When the (201) face of hafnium titanium carbide (Hf2Ti2C3) (space group C2/m) (Ti-terminated, with C beneath) is calculated with r2SCAN, the outward relaxation of surface Ti atoms relative to the slab center is -0.11 Å.
When the (100) face of cesium europium bromide (CsEuBr3) (space group Pnma) (terminated by 2 Br, with Cs beneath) is calculated with r²SCAN+rVV10, the outward relaxation of surface Br atoms relative to the slab center is -0.27 Å.
We ran r2SCAN on the (110) face of nickel gallium germanide (NiGaGe) (space group F-43m) (NiGaGe-terminated, with NiGaGe beneath) and found that its outward relaxation of surface Ni atoms relative to the slab center is -0.03 Å, its outward relaxation of surface Ga atoms relative to the slab center is 0.02 Å and its outward relaxation of surface Ge atoms relative to the slab center is 0.01 Å.
We ran r2SCAN on LaBaBS4(110) (space group P2_1/m) (B-terminated, with a half layer of S and S beneath) and found that its outward relaxation of surface B atoms relative to the slab center is -0.65 Å.
We ran r2SCAN on the (100) surface of UAs2 (space group P4/nmm) (ending in UAs2 over UAs2) and found that its outward relaxation of surface U atoms relative to the slab center is -0.24 Å.
When the (110) surface of CuPdOSe (space group P4/nmm) (ending in half a plane of CuOSe over Pd) is calculated with r2SCAN, the outward relaxation of surface Cu atoms relative to the slab center is -0.84 Å, the outward relaxation of surface O atoms relative to the slab center is 0.09 Å and the outward relaxation of surface Se atoms relative to the slab center is -0.01 Å.
When intermetallic YNi4Al8(110) (space group I4/mmm) (terminated by a half layer of YNi2, with 2 Al beneath) is calculated with r2SCAN, the outward relaxation of surface Y atoms relative to the slab center is 0.00 Å and the outward relaxation of surface Ni atoms relative to the slab center is -0.31 Å.
When BaTeO4(100) (space group P2_1/c) (O-terminated, with Ba beneath) is calculated with r2SCAN, the outward relaxation of surface O atoms relative to the slab center is -0.10 Å.
We ran r²SCAN+rVV10 on the (001) surface of Ca2Zn2Bi3 (space group C2/m) (ending in Ca over Bi) and found that its outward relaxation of surface Ca atoms relative to the slab center is -0.29 Å.
When the (101) face of erbium nickel boride (ErNi2B2) (space group C2/c) (NiB-terminated, with Er beneath) is calculated with r2SCAN, the outward relaxation of surface B atoms relative to the slab center is -0.05 Å and the outward relaxation of surface Ni atoms relative to the slab center is -0.08 Å.
We ran r²SCAN+rVV10 on the (100) face of barium indium phosphide (BaIn2P2) (space group P2_1/m) (In-terminated, with P beneath) and found that its outward relaxation of surface In atoms relative to the slab center is -0.51 Å.
We ran r²SCAN+rVV10 on Sr3Te2Se(10-11) (space group P-3m1) (terminated by a half layer of Sr, with Te, Sr and Se beneath) and found that its outward relaxation of surface Sr atoms relative to the slab center is -0.09 Å.